DFT results

At the DFT-r2SCAN level, substitutional manganese on the zirconium site (Mn$_{Zr}$) in CrB-type zirconium monosilicide (1 in every 12 substituted) shows an energy of substitution of 2.33 eV.
At the DFT-HSE06 level, HgZn3S3Te [P3m1] shows a calculated lowest direct bandgap of 0.721 eV.
At the r²SCAN+D3(BJ) level, Pt$_3$TiS$_8$ [P$\bar{3}$m1, trigonal] shows a unit-cell parameter a of 3.517 Å and a lattice constant c of 21.23 Å.
At the DFT-PBEsol level, Mo$_2$V [Cmcm, orthorhombic] shows a lowest zone-center optical phonon frequency (negative if imaginary) of 153.1 cm⁻¹.
At the DFT-r2SCAN level, neutral interstitial hydrogen (H$_{i}$) in Ni$_3$Cu$_2$Ge$_2$ [R$\bar{3}$m, rhombohedral] (28-atom host supercell) shows a largest host-atom relaxation distance of 0.219 Å.
According to DFT-PBEsol, a neutral cobalt monovacancy (V$_{Co}$) (site 1 of 4) in Co$_8$MoNbTa$_2$ [P3m1, trigonal] (36-atom cell, chemical potentials of the pure elements) has a formation enthalpy of 2.10 eV.
According to TM, the (10-10) surface of NbIr3 [P63/mmc] (9.6 Å film) (remark: doubtful: it includes the strain energy of another functional's geometry) has a specific surface energy of 3.47 J m-2.
At the DFT-HSE06 level, substitutional antimony on the lead site (Sb$_{Pb}$) in a sheet of PbFAt (1 in every 8 substituted) (remark: doubtful) shows an electron affinity (EA) of 4.10 eV.
At the OFR2 level, a neutral Ag vacancy (next to 9 Ag and 3 Al) in Ag2Cu5Al5 [P3m1] (48-atom cell) shows an average DOS within approximately ±0.4 eV of the Fermi level of 0.325 states/eV per atom.
According to DFT-PBEsol, niobium monoselenide [P$\bar{6}$m2, hexagonal] has a V/N of 17.3 Å3/atom.
According to r²SCAN+rVV10, In substituting for Mg in MgZrCo4 [F-43m] (1 in 4) (remark: doubtful) has a total spin moment per cell of 21.86 Bohr magnetons.
At the vdW-DF-C09 level, AgCu$_4$NiIr [Cm, monoclinic] (remark: doubtful: it includes the strain energy of another functional's geometry) shows an alloy formation enthalpy from the Cm parent compounds IrNiCu$_5$ and IrNiAg$_5$ of 51.11 meV per atom.
At the DFT-r2SCAN level, the (100) surface of Cd4HgSSe4 [Imm2] (4.3 Å film) shows a VBM depth below vacuum of 5.93 eV.
According to DFT (LDA), Al4InAs2Sb3 [Cm] (remark: doubtful: it includes the strain energy of another functional's geometry) has a formation energy of -0.23 eV per atom.
According to DFT-HSE06, the (11-20) surface of CoAg3Cu2 [P3m1] (5.4 Å film) has a magnetic moment per atom of 0.34 μB/atom.
According to HISS, the (11-20) surface of PtNi3Cu2Al4 [P3m1] (8.0 Å film) (remark: doubtful: it includes the strain energy of another functional's geometry) has a specific surface energy of 1.58 J m-2.
According to DFT-r2SCAN, NiPd$_2$VGe$_2$ [P$\bar{4}$m2, tetragonal] (remark: doubtful: it includes the strain energy of another functional's geometry) has a formation energy of -0.26 eV per atom.
According to optB88-vdW, substitutional tellurium on the phosphorus site (Te$_{P}$) in rock-salt indium phosphide (1 in every 27 substituted) (remark: doubtful) has an average DOS within approximately ±0.4 eV of the Fermi level of 0.424 states/eV per atom.
According to DFT-HSE06, the (11-20) surface of LaRuSbO6 [P312] (5.3 Å film) has an electron affinity (EA) of 5.10 eV.
According to DFT (LDA), the (001) surface plane of CeSbTe [P4/nmm, tetragonal] (thickness t = 9.0 Å) has a magnetic moment per atom of 0.20 μB/atom.
According to DFT-r2SCAN, substitutional calcium on the strontium site (Ca$_{Sr}$) in AlHfSr$_2$O$_6$ [Fm$\bar{3}$m, cubic] (1 in every 8 substituted) has an average DOS within approximately ±0.4 eV of the Fermi level of 0.493 states/eV per atom.
According to DFT-r2SCAN, the (100) surface plane of Zn$_2$BaAsSb [P4/nmm, tetragonal] (thickness t = 9.7 Å) has a specific surface energy of 0.50 J m-2.
According to PBEsol+DMFT, NiV$_3$O$_8$ [C2, monoclinic] has a maximum long-time d-shell magnetic moment in the paramagnetic phase of 1.866 Bohr magnetons and a maximum equal-time d-shell moment of 1.930 Bohr magnetons.
According to DFT-r2SCAN, Al$_6$Ni$_3$CuPt$_6$ [I4mm, tetragonal] has an average DOS within approximately ±0.4 eV of the Fermi level of 0.432 states/eV per atom and an alloy formation enthalpy from the P4mm parent compounds Pt$_3$Cu$_2$Al$_3$ and Pt$_3$Ni$_2$Al$_3$ of -17.98 meV per atom.
At the HSE12s level, a neutral niobium monovacancy (V$_{Nb}$) (site 4 of 5) in RhNb$_{14}$Ta [P4/mmm, tetragonal] (32-atom host supercell) shows an average DOS within approximately ±0.4 eV of the Fermi level of 0.889 states/eV per atom.
At the r²SCAN+rVV10 level, AlFe$_{14}$Si [P4/mmm, tetragonal] shows an average DOS within approximately ±0.4 eV of the Fermi level of 0.581 states/eV per atom, a spin polarization near the Fermi level of -38.81 % and a maximum site-projected spin moment of 2.803 Bohr magnetons.
At the DFT-r2SCAN level, CdN$_{3}$TaZn [C2/m] (remark: doubtful) shows a m$_h$* (harmonic average over directions) of 0.605 mₑ.
At the DFT-r2SCAN level, Al$_2$Se$_2$Te [I4$_1$md, tetragonal] shows an incompressibility of 27 GPa.
At the DFT-PBEsol level, Ir$_8$Mo [I4/mmm, tetragonal] shows a formation energy of -0.15 eV per atom.
At the DFT-PBEsol level, F substituting for N (site 1 of 2) in γ-Nb4N3 [I4/mmm] (1 in 15) shows an average DOS within approximately ±0.4 eV of the Fermi level of 0.435 states/eV per atom.
According to TM, the (001) surface of Au8In2Ge [Immm] (17.7 Å film) has an electron work function of 4.50 eV.
According to DFT-PBEsol, the (100) surface plane of GaCu$_2$Y$_2$ [Cmmm, orthorhombic] (thickness t = 8.1 Å) has a calculated E$_{gap}$ of 0.00 eV.